DFT results

r2SCAN+rVV10 run on monoclinic Re1 S3 Te1 W1 (P2₁/m) finished: mean distance d_avg of the 6 nearest atoms from the Re site = 2.496 Å
PBEsol run on trigonal O9 Re1 W2 (P3̄m1) (remark: doubtful) finished: mean distance d_avg of the 6 nearest atoms from the Re site = 1.880 Å
PBE+D3(BJ) run on monoclinic Re4 S3 Se5 (Cm) finished: mean distance d_avg of the 6 nearest atoms from the Re site = 2.489 Å
PBE+D3(BJ) run on monoclinic Re4 S5 Se3 (Cm) finished: mean distance d_avg of the 6 nearest atoms from the Re site = 2.458 Å
rVV10 run on monoclinic Re1 S2 Se2 Sn1 (Cm) finished: mean distance d_avg of the 6 nearest atoms from the Re site = 2.503 Å
r2SCAN+D3(BJ) run on monoclinic Re1 S2 Se2 W1 (Pm) finished: mean distance d_avg of the 6 nearest atoms from the Re site = 2.463 Å
PBE+D3(BJ) run on monoclinic Re3 S1 Se4 Te1 (Cm) finished: mean distance d_avg of the 6 nearest atoms from the Re site = 2.540 Å
rev-vdW-DF2 run on Re4Se3Te5 (Pm) finished: mean distance d_avg of the 6 nearest atoms from the Re site = 2.670 Å